First-principles data

RPBE gives interstitial H at the Al-terminated θ-CuAl$_{2}$(001)/N-terminated WC-type TaN(0001) coincidence interface (Γ = 1/1.08 atoms/nm², 3:15 interface supercell, twisted by 15°, TaN lattice strained 0.1% and -3.7%) (remark: not checked against measurements; an idealized interface, with no sites tried inside the TaN) a most negative segregation energy from an interstitial site in bulk CuAl$_{2}$ (negative if segregation is favoured) of -0.44 eV.